| crystal | case | method | shortest bond from adsorbate O to surface Mo [Å] |
|---|---|---|---|
| butanal adsorbed on Mo(110), with half a layer of O in threefold hollows (2×1) | coverage 0.89 per nm², intact | vdW-DF2 | 2.14 |